r2SCAN run on LaAu₄Sn₆ (I4̄2m, #121) finished: magnitude of CQ(Au) = 74.2 MHz, highest nuclear quadrupole resonance frequency of gold = 37.7 MHz
r2SCAN with hybrid band edges run on a-AlN–single-layer molybdenum disulfide interface (remark: a learned potential made the glass; this method failed its lab check) finished: valence-band offset ΔEv (barrier for holes) = 0.282 eV
r2SCAN+rVV10 run on zirconium nitride (100)/indium oxide (100) (remark: this method failed a lab check: work of separation) finished: interface separation energy = 2.13 J/m2
r2SCAN run on Ni₆PtSb (P6̄m2, #187) finished: electric field gradient Vzz at Pt = -1.20 ×10²¹ V/m², electric field gradient asymmetry η at the platinum nucleus = 0.00
r2SCAN with spin–orbit coupling run on Sr₄ZrN₄ (P1̄, #2) (remark: The undoped crystal's own electrons and holes change the coefficient by 10 μV/K or more up to 10¹⁸ per cm³ at 900 K, and the second set's often at heavier doping and lower temperature too. Those values hang on the gap, and on giving electrons and holes the same relaxation time. r2SCAN usually makes a gap too narrow. HSE06 gives these bands a gap of 1.76 eV) finished: thermopower of the undoped material at 600 K assuming DOS-proportional scattering = -1069 uV/K
r2SCAN run on PdPtAu (P3m1, #156) finished: electric field gradient Vzz at Pt = -6.79 ×10²¹ V/m², electric field gradient asymmetry η at the platinum nucleus = 0.00
r2SCAN run on HfGe/AlGaAs₂ (001) interface finished: interface energy E_int = 0.81 J/m2
r2SCAN run on strontium metaborate (SrB₂O₄) (Pbcn, #60), at a temperature of 300 K finished: phonon frequency at which cumulative κ_lat reaches 50% of the total = 138 cm⁻¹
r2SCAN with spin–orbit coupling run on PbTe₂ (Pa3̄, #205) (remark: The undoped crystal's own electrons and holes change the coefficient by 10 μV/K or more up to 10¹⁹ per cm³ at 300 K, up to 10²⁰ at 600 K and up to 10²¹ at 900 K, and the second set's often at heavier doping and lower temperature too. Those values, of which some even have their sign reversed, hang on the gap, and on giving electrons and holes the same relaxation time. r2SCAN can close a real gap. HSE06 gives these bands no gap) finished: intrinsic carrier concentration at 300 K = 3.7e+18 cm^-3
r2SCAN+rVV10 run on Sr₂AlSbTe₅ (Cmc2₁, #36) finished: u_rms(Sr) along a at 298 K = 0.107 Å, root-mean-square displacement of strontium atoms along b at 298 K = 0.138 Å, r.m.s. amplitude of thermal vibration of Sr along the c-axis at T = 298 K = 0.141 Å, u_rms(Al) along a at 298 K = 0.105 Å, root-mean-square displacement of aluminum atoms along b at 298 K = 0.118 Å, r.m.s. amplitude of thermal vibration of Al along the c-axis at T = 298 K = 0.117 Å
r2SCAN run on CaGeS2 (Pmc21) finished: per-axis rms displacement of Ca atoms from equilibrium at 298 K = 0.107 Å, per-axis rms displacement of Ge atoms from equilibrium at 298 K = 0.103 Å, per-axis rms displacement of S atoms from equilibrium at 298 K = 0.098 Å
r2SCAN with spin–orbit coupling run on Na₃MnGa₃O₈ (R3̄m, #166) finished: orbital magnetic moment of manganese with spins along [−0.04 −0.09 1] = -0.013 Bohr magnetons, μ_orb of Mn (spins ∥ a) = -0.011 Bohr magnetons
r2SCAN run on Ni2PdPt (Pmmm) finished: electric field gradient Vzz at Pt = 5.53 ×10²¹ V/m², electric field gradient asymmetry η at the platinum nucleus = 0.56
r2SCAN with HSE06 band edges run on KNaSmTaO₅ (P4/nmm, #129), Ta-site W (W_{Ta}), growth conditions giving the lowest defect formation energy finished: defect formation energy with EF halfway between the VBM and CBM = -0.62 eV
r2SCAN+U run on iron(III) phosphite (Fe₂(HPO₃)₃) (P6₃/m, #176), at a temperature of 600 K finished: four-phonon percentage of the total scattering rate of heat-carrying phonons = 17, percentage of lattice thermal conductivity from wave-like tunnelling = 21
r2SCAN+U run on Eu₃Ag₂ (P4/mbm, #127) finished: Weiss temperature θW = 107 K
r2SCAN run on CaZrIr₂Al (I4̄m2, #119) finished: electric field gradient Vzz at Ir = -20.0 ×10²¹ V/m², electric field gradient asymmetry η at the iridium nucleus = 0.77, magnitude of CQ(Ir) = 395 MHz, highest nuclear quadrupole resonance frequency of iridium = 216 MHz
r2SCAN run on Rh₂NbIn (Fm3̄m, #225) finished: stiffness constant D in the magnon dispersion E = Dq² = 437 meV Å², exchange stiffness parameter = 3.3 pJ/m
r2SCAN+rVV10 run on P63/mmc AuSn(10-11) on Pnma SnSe(100) finished: interfacial dipole energy = 0.23 eV
r2SCAN run on CaMgAuIn (Cmc2₁, #36), Mössbauer hyperfine parameters of 197Au finished: electric quadrupole splitting at the gold nucleus = 2.26 mm/s, electric field gradient Vzz at Au = 21.3 ×10²¹ V/m², electric field gradient asymmetry η at the gold nucleus = 0.02
HSE06 run on TlTaS₃ (Pnma, #62), missing Ta atom (v_{Ta}) finished: (1+/1−) thermodynamic transition level above the valence band edge = 0.52 eV, (1+/1−) thermodynamic transition level below the conduction band edge = 0.57 eV
r2SCAN with HSE06 band edges run on weberite-type Y₃TaO₇ (C222₁, #20), Y-site Gd (Gd_{Y}), Wyck. 4a, frac. coords. -0.03 0 0, most defect-favoring growth limit (remark: Its formation energy is below zero at every Fermi level, so either the crystal takes up this defect in bulk, or a competing phase that would limit it isn't listed) finished: defect formation energy with EF halfway between the VBM and CBM = -0.11 eV
r2SCAN run on ZrAuAl (Pnma, #62), Mössbauer hyperfine parameters of 197Au finished: electric quadrupole splitting at the gold nucleus = 1.35 mm/s, electric field gradient Vzz at Au = 12.6 ×10²¹ V/m², electric field gradient asymmetry η at the gold nucleus = 0.27
r2SCAN run on AcRhSbO₆ (P3̄1c, #163) finished: calculated smallest direct band-gap energy Eg,dir = 0.42 eV, calculated E_gap with SO coupling = 0.26 eV
r2SCAN run on Hf₃MnIr₂ (Cmmm, #65) finished: electric field gradient Vzz at Ir = 8.89 ×10²¹ V/m², electric field gradient asymmetry η at the iridium nucleus = 0.04
r2SCAN run on CsKBiF6 (P-31c) finished: ab-plane effective electron mass = 33 m_0, electron effective mass along the c axis = 38 m_0
r2SCAN+rVV10 run on platinum(IV) sulfate (Pt(SO₄)₂) (C2/m, #12), at a temperature of 600 K finished: four-phonon percentage of the total scattering rate of heat-carrying phonons = 13, percentage of lattice thermal conductivity from wave-like tunnelling = 8
HSE06 with spin–orbit coupling run on MgNiF₆ (R3̄, #148), hole-type charge carriers (remark: The holes are so heavy that they may hop rather than move in bands, which the calculation assumes) finished: Seebeck coefficient α for a doping density of 1e+18/cm³ at 900 K = 944 uV/K, Seebeck coefficient α for a doping density of 1e+19/cm³ at 900 K = 746 uV/K, Seebeck coefficient α for a doping density of 1e+20/cm³ at 900 K = 548 uV/K, Seebeck coefficient α for a doping density of 1e+21/cm³ at 900 K = 349 uV/K
r2SCAN+rVV10 run on CuAuTe₂ (C2/m, #12), Mössbauer hyperfine parameters of 197Au finished: electric quadrupole splitting at the gold nucleus = -3.63 mm/s, electric field gradient Vzz at Au = -34.2 ×10²¹ V/m², electric field gradient asymmetry η at the gold nucleus = 0.05
r2SCAN+rVV10 run on AuTeCl8 (P-1), 197Au Mössbauer spectrum finished: electric quadrupole splitting at the gold nucleus = -0.38 mm/s, electric field gradient Vzz at Au = -3.39 ×10²¹ V/m², electric field gradient asymmetry η at the gold nucleus = 0.56
r2SCAN+rVV10 run on RbAuI2Br2 (P21/c) finished: magnitude of CQ(Au) = 112 MHz, highest nuclear quadrupole resonance frequency of gold = 56.9 MHz
r2SCAN with spin–orbit coupling run on FrFeMo₂O₈ (P3̄, #147) finished: orbital magnetic moment of iron with spins along [−0.09 −0.11 1] = 0.011 Bohr magnetons, orbital magnetic moment of iron with spins along [1 −0.06 0.01] = 0.011 Bohr magnetons